Within DFT (PBEsol), InAlMo2O8 [P-3m1] (under biaxial strain of +1% in the (0001) plane) is found to have an atomic volume of 16.2 Å3/atom.

Within r2SCAN+SOC, ordered Mo1.5W0.5N [Pmm2] ([001] axis strained uniaxially by -1%) is found to have a D(E) averaged from about 0.2 eV below to about 0.2 eV above EF of 0.353 states/eV per atom, a strain energy of 1.843 meV atom⁻¹ and an axial stress under uniaxial loading (tensile positive) of -4.986 GPa.

LaPtIrP2 [I-4m2] was studied in SCAN+rVV10, where its atomic volume equals 17.5 Å3/atom.

Cd2Hg2ZnTe5 [Cm] was studied in revPBE0, where its atomic volume equals 34.6 Å3/atom.

In2Ga3AsSb4 [R3m] was studied in r2SCAN meta-GGA, where its E_f equals -0.25 eV atom⁻¹.

KHBr2 [R-3m] was studied in SevenNet-0 (machine-learned potential), where its softest optical mode frequency at q = 0 (negative if unstable) equals 47.96 cm-1.

Within DFT-LDA, PdGeS4 [P2/m] (at 4 GPa) (remark: without LO-TO splitting) is found to have a highest-frequency Γ mode without LO–TO splitting of 361 cm-1.

Hg2Zn4S3Se3 [P3m1] ([0001] axis strained uniaxially by +1%) was studied in DFT-LDA, where its calculated minimum direct band gap equals 0.444 eV.

NbHfB2 [Amm2] was studied in DFT (PBEsol), where its total EPC strength λ equals 0.300 and its electron mean free path λ (300 K) equals 9.668 nm.

HfSe [P-6m2] (using the TiSe cell parameters) was studied in HSE06 hybrid DFT, where its calculated energy gap equals 0.00 eV.

Ba3LaO4 [C2/m] was studied in HSE06 hybrid DFT, where its softest optical mode frequency at q = 0 (negative if unstable) equals 75.96 cm-1.

NaCuSe [Cmcm] (at 2 GPa) was studied in r2SCAN meta-GGA, where its low-frequency dielectric constant equals 9.7.

Within PBE0, Ga5AlP4As2 [Pmm2] is found to have a calculated energy gap of 2.62 eV.

Within r2SCAN meta-GGA, Li2TlAsI6 [R-3] is found to have a lattice parameter a of 7.365 Å, a lattice parameter c of 24.30 Å, a ρ of 4.603 g/cc and an avg. NN distance rNN of 2.960 Å.

Within HSE06 hybrid DFT, Mo2W5 [R-3m] is found to have an E_f of 0.00 eV atom⁻¹.

Rb4H3I [Pm-3m] was studied in PET-OMAD-S (machine-learned potential), where its atomic volume equals 36.9 Å3/atom.

In the lab, Cu3P (P63cm) shows a formation enthalpy of -152.3 kJ/mol, or -0.3946 eV/atom (298 K). Within DFT-LDA, copper(I) phosphide (Cu3P) [P6_322] is found to have an E_f of 0.14 eV atom⁻¹.

BaCaB2O5 [C2] was studied in SevenNet-0 (machine-learned potential), where its atomic volume equals 14.3 Å3/atom.

Within r2SCAN meta-GGA, MoAs2 [C2/m] (-1.6% biaxial strain in the (001) plane) is found to have a softest optical mode frequency at q = 0 (negative if unstable) of 143.3 cm-1.

Li5HF4 [R-3m] was studied in PET-MAD-S 1.6 (machine-learned potential) (remark: without LO-TO splitting), where its highest-frequency Γ mode without LO–TO splitting equals 1088 cm-1.

Within PBEsol+D3, mercurous bromide (HgBr) [I4/mmm] is found to have a calculated minimum direct band gap of 2.711 eV.

MgZn3Ge4O12 [C2] was studied in r2SCAN meta-GGA, where its average electronic part of the relative permittivity equals 3.582 and its zero-frequency electronic refractive index (directional average) equals 1.893.

ScLaAgCu [F-43m] was studied in r2SCAN meta-GGA, where its D(E) averaged from about 0.2 eV below to about 0.2 eV above EF equals 0.774 states/eV per atom, its Drude plasma energy ħω_p averaged over directions equals 4.390 eV and its ρ × λ (directional average) equals 12.36 10⁻¹⁶ Ω m².

NbTiPtSe6 [P3m1] was studied in r2SCAN meta-GGA, where its D(E) averaged from about 0.2 eV below to about 0.2 eV above EF equals 0.353 states/eV per atom.